According to PBEsol on HSE06 geometries, an Al–Mn defect pair (Al_{Ga}–Mn_{Ga}) in wurtzite GaN (space group P6_3mc, No. 186) (charge +1, spin 3/2, about C1 symmetry, nucleus: Ga with 4 N at 1.93 to 1.95 Å, 3.24 Å from the atom with the most spin) has a ⁶⁹Ga quadrupolar coupling constant C_Q of 7.73 MHz and a Voronoi spin population of the atom of 0.018 electrons.